Computed values

At the SOGGA level, Rh in R-3m shows a DOS near EF (about ±0.2 eV) of 1.446 states/eV per atom and an average electron speed at the Fermi level of 4.164 10⁵ m/s. According to revTPSS, hcp Fe (applied [0001]–[1-100] shear of +2.25%) has a DOS near EF (about ±0.2 eV) of 1.199 states/eV per atom, an average electron speed at the Fermi level of 3.714 10⁵ m/s, a strain energy per atom of 2.948 meV/atom and a shear stress σs of 4.279 GPa. According to HSE06 hybrid DFT, CuAlSn in F-43m has a DOS near EF (about ±0.2 eV) of 0.253 states/eV per atom, an average electron speed at the Fermi level of 12.35 10⁵ m/s, a VRH shear modulus G of 31.62 GPa, a Hill-averaged Young's modulus of 83.77 GPa, a stiffness matrix element C11 of 115.2 GPa and a stiffness matrix element C12 of 61.96 GPa. At the MS1 level, Nb1 Rh5 in Cmmm (biaxially strained by +2.4% in the (001) plane, cell otherwise fixed) shows a DOS near EF (about ±0.2 eV) of 0.742 states/eV per atom. According to r2SCAN+D3(BJ), Nb1 Se3 Te1 W1 in P3m1 has a DOS near EF (about ±0.2 eV) of 0.537 states/eV per atom. According to SCAN+rVV10, Cr1 Rh2 in P6_3/mmc (+2% (11-20) biaxial strain) has a DOS near EF (about ±0.2 eV) of 0.741 states/eV per atom, a strain energy per atom of 15.11 meV/atom and an average in-plane stress (tensile positive) of 10.13 GPa. According to r2SCAN meta-GGA, Nb1 Pd2 V1 in P4/mmm (in the TaNbPd2 lattice) has a DOS near EF (about ±0.2 eV) of 0.972 states/eV per atom and an average electron speed at the Fermi level of 3.763 10⁵ m/s. At the HISS level, Pd2 Sb1 Sc1 in I4/mmm shows a DOS near EF (about ±0.2 eV) of 0.114 states/eV per atom. According to r2SCAN meta-GGA, C1 Ga1 Hf1 Nb1 in P6_3mc has a DOS near EF (about ±0.2 eV) of 0.263 states/eV per atom. At the vdW-DF-cx level, Au2 La1 P2 Sr1 in P-3m1 shows a DOS near EF (about ±0.2 eV) of 0.362 states/eV per atom. At the GGA-PBEsol level, Ta5Cr in C2/m (+2% uniaxial strain along [001], other dimensions held) shows a DOS near EF (about ±0.2 eV) of 1.229 states/eV per atom, a strain energy per atom of 6.029 meV/atom and a σ (uniaxial, tension positive) of 5.593 GPa. At the HSE06 hybrid DFT level, C1 Si6 Sn3 in Imm2 (+2% (001) biaxial strain) shows a DOS near EF (about ±0.2 eV) of 0.087 states/eV per atom, a strain energy per atom of 7.533 meV/atom and an average in-plane stress (tensile positive) of 2.788 GPa.